DFT results

Q: What does DFT-r2SCAN give for La2O2Se (P-3m1, trigonal) (at 300 K)?
A: The 50% thermal conductivity accumulation frequency is 70 cm⁻¹ and the 90% thermal conductivity accumulation frequency is 118 cm⁻¹.

Q: What does DFT-r2SCAN give for Gd3SbO3 (C2/m) (at 300 K)?
A: The lattice thermal conductivity κ_L in the a direction is 2.1 W/m-K, the lattice contribution to the b-axis thermal conductivity is 3.6 W/m-K and the κ_L along c is 2.0 W/m-K.

Task: estimate the DFT-r2SCAN result for Mg2Te2O7 (Cm, monoclinic) (at 300 K).
Answer: κ_L along a in a single 100 nm grain 3.5 W/m-K, κ_L ∥ b (within one 100 nm grain) 2.5 W/m-K and grain-interior phonon thermal conductivity parallel to c at 100 nm grain size 2.3 W/m-K

Q: What does DFT-r2SCAN give for Sr4Mg6F19 (I23, cubic)?
A: The ⟨ω_ph⟩ is 261 cm⁻¹, the θ_D (from mean phonon frequency) is 501 K, the largest gap in the phonon spectrum is 10 cm⁻¹, the zero-point energy is 48.6 meV atom⁻¹ and the c_v at 298 K is 0.724 J/g·K.

Q: What does DFT-r2SCAN give for Gd2Ge2O7 (P41212, tetragonal) (at 300 K)?
A: The κ_L along a in a single 100 nm grain is 2.3 W/m-K, the κ_L ∥ b (within one 100 nm grain) is 2.3 W/m-K and the grain-interior phonon thermal conductivity parallel to c at 100 nm grain size is 2.6 W/m-K.

Q: What does r2SCAN + SOC give for electrons in BaSiN2 (Cmce)?
A: The S (900 K, doping 1e+18 cm⁻³) is -772 μV/K, the S (900 K, doping 1e+19 cm⁻³) is -574 μV/K, the S (900 K, doping 1e+20 cm⁻³) is -377 μV/K and the S (900 K, doping 1e+21 cm⁻³) is -186 μV/K.

Q: What does r2SCAN+U give for ZnW2O6 (Cc)?
A: The closest W–O contact distance is 1.83 Å and the closest Zn–O contact distance is 1.93 Å.

Q: What does r2SCAN+rVV10 and r2SCAN give for AgGa2AsSe2 (I-4m2, tetragonal)?
A: The average energy of the polar longitudinal-optic modes is 26 meV.

Q: What does r2SCAN+rVV10 and r2SCAN give for BaAg2GeSe2S2 (C2, monoclinic)?
A: The maximum e_33 over all directions is 0.12 C/m2, the highest longitudinal piezoelectric charge constant d is 3.3 pC/N, the maximum shear piezoelectric charge constant is 9.8 pC/N, the absolute hydrostatic piezoelectric constant d_h is 1.5 pC/N, the largest longitudinal piezoelectric voltage constant is 32.8 mV m/N and the maximum thickness-mode electromechanical coupling coefficient k_t² is 0.2 %.

Task: estimate the r2SCAN+rVV10 result for ZnInAlTeSe3 (P1) (at 600 K).
Answer: median free path of the heat carriers 42 nm, median speed of heat-carrying phonons 2.0 km/s and median lifetime of the phonons responsible for heat conduction 19 ps

Task: estimate the DFT-r2SCAN result for Sc2ZrN3 (Immm, orthorhombic).
Answer: Eliashberg coupling constant λ 0.35, relative contribution of the three lowest phonon branches to λ 15 %, T_c 0.24 K, T_c (anisotropic) 0.53 K, superconducting transition temperature from the McMillan formula 0.27 K and Allen–Dynes T_c 0.27 K

Task: estimate the DFT-r2SCAN result for Ag2Al2SeS3 (C2, monoclinic).
Answer: c_v at 298 K 0.399 J/g·K